Computed values

amorphous InGaZnO4 (cooled at 270 K/ps), In atom (bonded to 5 O; to 6 O without the defect; 3.76 Å from the defect) at an O vacancy holding one H (charge +1; as H on metal; the missing O was bonded to 1 In, 1 Ga and 2 Zn; nearest metals Zn at 1.6 Å, In at 2.2 Å, Zn at 2.6 Å, Ga at 3.1 Å and In at 3.4 Å) by LAK on r2SCAN geometries (remark: such values missed their lab check, which had only other elements; a learned potential made the glass; includes a lasting rearrangement of the glass) → ¹¹⁵In C_Q 186 MHz